First-principles data

## vacuum-separated Hf$_{0.5}$Zr$_{0.5}$O$_2$ (100) slab containing 6 cation planes and constructed from the non-centrosymmetric orthorhombic structure (space group Pca2_1), polar axis c, Hf and Zr in alternate planes, 1×2 cell, bare, doped with 1 N for O and 1 F for O per 51 Å² cell, dopants in the middle layers
r²SCAN+rVV10 results
remark: not checked against measurements; the doped film is only metastable; the k-mesh can miss a band edge
IP (face with the higher vacuum level prior to doping): 7.40 eV
ionisation energy at the face with the lower vacuum level before doping: 7.65 eV
EA on the side with the higher vacuum level before dopant incorporation: 3.42 eV
electron affinity at the face with the lower vacuum level before doping: 3.66 eV
computed bandgap energy (counting any surface states): 4.0 eV

## diffusion of the pair of substitutional C and a vacancy on Si sites along the Σ11 (113)[1-10] symmetric tilt grain boundary in fluorite NiSi2
DFT-r2SCAN results
remark: not checked against measurements; the defect's lowest form includes an antisite, and might come apart
ΔE$_m$ ([1$\bar{1}$0]): 2.07 eV
ΔE$_m$ ([33$\bar{2}$]): 3.53 eV
lowest-direction migration energy relative to bulk: 0.65 eV
migration barrier in the easiest direction minus the bulk's, plus the segregation energy: -0.97 eV

## wurtzite gallium nitride (P6$_3$mc), Li$_\text{Ga}$–Li$_\text{i}$ complex, charge 0, spin 1/2, about Cs symmetry, nucleus: Ga with 4 N at 1.91 to 1.97 Å and 1 Li at 2.62 Å, 1.97 Å from the atom with the most spin, mean of 2 alike
DFT-HSE06 results
remark: the isotropic part lacks core polarization
⁶⁹Ga isotropic hyperfine coupling: -93.3 MHz
axial hyperfine coupling constant b of ⁶⁹Ga (with A∥ = a + 2b): 1.84 MHz

## amorphous In-Ga-Zn-O (In:Ga:Zn = 2:1:2), O atom (bonded to 2 In, 1 Ga and 1 Zn; 3.39 Å from the defect) at an O vacancy with one H 3.2 Å away (charge -1; as H on metal; the missing O was bonded to 1 In, 1 Ga and 2 Zn; the metals nearest to the vacant site are Ga at 1.5 Å, In at 1.9 Å, Zn at 2.2 Å, In at 3.0 Å and In at 3.6 Å)
DFT-r2SCAN results
remark: such values missed their lab check; a learned potential made the glass; metals trap two of the electrons, and in HSE06 such forms are almost never as stable as charge +1
¹⁷O quadrupole coupling C_Q (eQV_zz/h): -1.59 MHz
η$_Q$: 0.83

## rutile-type TiO$_2$ with 1 Ga and 1 Sb substituted on the Ti sublattice per 16-formula-unit cell, lowest arrangement found, stress-free, space group Fmm2, the ideal rutile cell's axes a ≤ b
DFT (LDA) results
remark: not checked against measurements; the cell is polar, so this may be a frozen ferroelectric's response; undoped rutile TiO2 comes out much too soft; includes local shifts around the defects
ionic polarization calculated from formal charges: 1.4 μC/cm²

## F on O's site in amorphous In-Ga-Zn oxide (In:Ga:Zn = 2:1:1), at an O site originally bonded to Ga at 1.87 Å, In at 2.05 Å, In at 2.14 Å
HSE06 (relaxed in HSE06) results
remark: a learned potential made the glass; not checked against measurements; one site in one model
Fermi level, counted upwards from the conduction band minimum, at which the ion takes two electrons and parts into a neutral O vacancy and a distant ion (charge +1): 0.51 eV

## amorphous In-Ga-Zn-O (In:Ga:Zn = 1:2:1), O atom (bonded to 3 Ga at 1.80 to 1.94 Å), defect-free, quenched sample 6
HSE06 on r²SCAN geometries results
remark: such values missed their lab check; a learned potential made the glass
¹⁷O quadrupole coupling C_Q (eQV_zz/h): 5.30 MHz

## reaction 1/2 [CoCl2]2(g) + 5/2 SiH4(g) → CoSi2(s) + 1/2 SiCl4(g) + 5 H2(g)
rev-vdW-DF2 results
remark: this method missed its lab check, putting depositions too far uphill
electronic energy of reaction: -4.09 eV
free energy of reaction, ΔG$_r$, at 200 °C and a partial pressure of 1 bar for each gas: -5.15 eV
free energy of reaction, ΔG$_r$, at 300 °C and a partial pressure of 1 bar for each gas: -5.34 eV
free energy of reaction, ΔG$_r$, at 400 °C and a partial pressure of 1 bar for each gas: -5.55 eV